Computed values

bare (10-10)-oriented GaN surface, ordered monolayer of the alcohol C18H38O (R-OH → RO* + H*, R = octadecyl, H* on a surface anion), surface density 2.43 molecules per nm², 2 in each cell; optB88-vdW on rev-vdW-DF2 geometries (remark: this kind of calculation missed its lab check; such changes were mostly too negative); change in work function on coating (the step in the vacuum level, with no band bending): -0.26 eV
bare Al(111), ordered monolayer of the thiol C4H10S (R-SH → RS* + ½ H2, R = butyl), 4.15 molecules per nm², 2 per cell; rev-vdW-DF2 (remark: this kind of calculation missed its lab check; such changes were mostly too negative; a thicker slab binds a little more weakly); change in work function on coating: -0.84 eV
adsorbate-free Cu(100) surface, ordered monolayer of the phosphonic acid C11H26NO3P (R-PO(OH)2 → RPO3H* + ½ H2, R = 11-aminoundecyl), surface density 3.94 molecules per nm², 1 in each cell; rev-vdW-DF2 (remark: this kind of calculation missed its lab check; such changes were mostly too negative); change in work function on coating: -2.37 eV
bare m-ZrO2(001) surface, ordered monolayer of the carboxylic acid C13H26O2 (R-COOH → RCOO* + H*, R = dodecyl, H* on a surface anion), surface density 2.48 molecules per nm², 2 in each cell; rev-vdW-DF2 (remark: this kind of calculation missed its lab check; such changes were mostly too negative; the surface may rebuild to a lower form; includes a rearrangement of the surface); change in work function on coating (the step in the vacuum level, with no band bending): -1.23 eV
bare (100)-oriented TiN surface, ordered monolayer of the amine C4H11N (R-NH2 → RNH2*, R = butyl), surface density 3.2 molecules per nm², 2 in each cell; r2SCAN+rVV10 on rev-vdW-DF2 geometries (remark: this kind of calculation missed its lab check; such changes were mostly too negative); change in work function on coating: -1.42 eV
bare (10-10)-oriented AlN surface, ordered monolayer of the carboxylic acid C19H38O2 (R-COOH → RCOO* + H*, R = octadecyl, H* on a surface anion), surface density 2.59 molecules per nm², 2 in each cell; rev-vdW-DF2 (remark: this kind of calculation missed its lab check; such changes were mostly too negative); change in work function on coating (the step in the vacuum level, with no band bending): -1.43 eV
hydroxylated α-Al2O3(0001) slab with 15.3 bridging OH per nm² of surface, ordered monolayer of the aminosilane C15H33NSi (O-H* + R-SiMe2(NMe2) → O-SiMe2R* + HNMe2, R = undec-10-enyl), surface density 3.41 molecules per nm², 2 in each cell; optB88-vdW on rev-vdW-DF2 geometries (remark: this kind of calculation missed its lab check; such changes were mostly too negative); change in work function on coating (the step in the vacuum level, with no band bending): 0.76 eV
bare (110)-oriented RuAl surface, ordered monolayer of the phosphonic acid C11H25O3P (R-PO(OH)2 → RPO3H* + ½ H2, R = undecyl), surface density 3.19 molecules per nm², 2 in each cell; BEEF-vdW on rev-vdW-DF2 geometries (remark: this kind of calculation missed its lab check; r2SCAN+rVV10's magnetism here may be an artefact; such changes were mostly too negative); change in work function on coating: -1.39 eV
adsorbate-free Ni(111) surface, ordered monolayer of C6H6O (R-OH → RO* + ½ H2, R = phenyl), surface density 3.21 molecules per nm², 1 in each cell; rev-vdW-DF2 (remark: this kind of calculation missed its lab check; such changes were mostly too negative); change in work function on coating: -1.48 eV
pristine (110) surface of rutile TiO2, ordered monolayer of the thiol C2H6S (R-SH → RS* + H*, R = ethyl, H* on a surface anion), surface density 2.61 molecules per nm², 1 in each cell; optB88-vdW on rev-vdW-DF2 geometries (remark: this kind of calculation missed its lab check; sensitive to the slab's thickness; such changes were mostly too negative; protons moved, so the layer isn't quite the equation's product); change in work function on coating (the step in the vacuum level, with no band bending): -1.45 eV
bare hexagonal La2O3(0001), ordered monolayer of C6H6O (R-OH → RO* + H*, R = phenyl, H* on a surface anion), surface density 4.99 molecules per nm², 2 in each cell; r2SCAN+rVV10 on rev-vdW-DF2 geometries (remark: this kind of calculation missed its lab check; such changes were mostly too negative; includes a rearrangement of the surface); change in work function on coating (the step in the vacuum level, with no band bending): -0.18 eV
adsorbate-free Ta(110) surface, ordered monolayer of the phosphonic acid C11H25O4P (R-PO(OH)2 → RPO3H* + ½ H2, R = 11-hydroxyundecyl), surface density 4.35 molecules per nm², 1 in each cell; optB88-vdW on rev-vdW-DF2 geometries (remark: this kind of calculation missed its lab check; such changes were mostly too negative; noisy by about 0.05 eV); change in work function on coating: -2.46 eV
adsorbate-free Pt(111) surface, ordered monolayer of the phosphonic acid C6H7O3P (R-PO(OH)2 → RPO3* + H2, R = phenyl), surface density 3.75 molecules per nm², 1 in each cell; BEEF-vdW on rev-vdW-DF2 geometries (remark: this kind of calculation missed its lab check; such changes were mostly too negative); change in work function on coating: -1.48 eV
bare (110)-oriented NiAl surface, ordered monolayer of the phosphonic acid C8H19O3P (R-PO(OH)2 → RPO3* + H2, R = octyl), surface density 4.33 molecules per nm², 1 in each cell; optB88-vdW on rev-vdW-DF2 geometries (remark: this kind of calculation missed its lab check; such changes were mostly too negative; noisy by about 0.05 eV); change in work function on coating: -2.01 eV
bare Rh(111), ordered monolayer of the phosphonic acid C11H25O3P (R-PO(OH)2 → RPO3H* + ½ H2, R = undecyl), 4.02 molecules per nm², 1 per cell; rev-vdW-DF2 (remark: this kind of calculation missed its lab check; such changes were mostly too negative); change in work function on coating: -1.32 eV
pristine (110) surface of rutile GeO2, ordered monolayer of the sulfonic acid C12H26O3S (R-SO3H → RSO3* + H*, R = dodecyl, H* on a surface anion), surface density 4.2 molecules per nm², 3 in each cell; r2SCAN+rVV10 on rev-vdW-DF2 geometries (remark: this kind of calculation missed its lab check; sensitive to the slab's thickness; such changes were mostly too negative; not every molecule is bonded to the surface); change in work function on coating (the step in the vacuum level, with no band bending): -1.20 eV